aqueous [Cd(C2H3N3)2(H2O)4]²⁺ (octahedral, singlet, ligand bound by 2 ring N, protonated at ring N ×2; ligand, in any protonation state: 1,2,4-triazole) was studied in ωB97M-V/SMD//B3LYP-D4 with no outer waters, where its lowest Wiberg bond order from Cd to the ligand's ring N equals 0.15, its highest Wiberg bond order from Cd to the ligand's ring N equals 0.16, its min. Cd–O(aqua) Wiberg bond order (WBO) equals 0.09 and its highest Wiberg bond index (WBI) between Cd and a coordinated water molecule equals 0.10.